DFT results

- triclinic H8CdCuO4Cl4 [P-1], neutral interstitial Cd, 36-atom cell: GGA-PBEsol largest shift of a host atom 3.931 Å